First-principles data

| Crystal | Functional | λ_e-ph | Mean free path l_e of conduction electrons at 300 K [nm] |
|---|---|---|---|
| inverse perovskite Sc3InN | r²SCAN | 0.171 | 9.809 |